First-principles data

According to r2SCAN+rVV10, Br1 I4 Pd1 (space group Amm2) has a nearest neighbours (Pd–I) of 2.63 Å, a nearest neighbours (I–Br) of 2.67 Å and a nearest neighbours (I–I) of 2.86 Å.

According to r2SCAN+U, Li3Ni5OF11 (space group P1) has a nearest neighbours (Li–F) of 1.89 Å, a nearest neighbours (Ni–O) of 1.90 Å and a nearest neighbours (Ni–F) of 1.99 Å.